Calculated properties

SevenNet-l3i5 (machine-learned potential) predicts that Ge1 Mo1 Si1 (C2/m) has a polycrystalline shear modulus in the Voigt-Reuss-Hill approximation of 80.63 GPa, an aggregate Young's modulus Y (VRH) of 212.3 GPa, a Poisson's ratio (Voigt–Reuss–Hill average) of 0.317, a longitudinal acoustic velocity (polycrystalline average) of 6.337 km/s, a polycrystalline transverse sound velocity of 3.282 km/s and a Debye temperature from elastic constants of 448.1 K.
r²SCAN gives Au3 Mo1 (Pmmn) (remark: doubtful) a polycrystalline shear modulus in the Voigt-Reuss-Hill approximation of 40.94 GPa, an aggregate Young's modulus Y (VRH) of 112.2 GPa, a Poisson's ratio (Voigt–Reuss–Hill average) of 0.370, a longitudinal acoustic velocity (polycrystalline average) of 3.486 km/s, a polycrystalline transverse sound velocity of 1.581 km/s and a Debye temperature from elastic constants of 204.8 K.